Calculated properties

Compound; System; Functional; Remark; Energy of the transition state relative to the gas-phase reactant [eV]
dissociation of adsorbed HCOOH into HCOO* and H* on Ru(10-15) bearing 1.2 2,4-dimethylpentadienyl per nm²; 1.69 nm² cell, dmpd: 2,4-dimethylpentadienyl; optB88-vdW//rev-vdW-DF2; "the same calculation in rev-vdW-DF2 missed its lab check on clean surfaces' barriers; any barrier to entering the layer is left out"; -0.91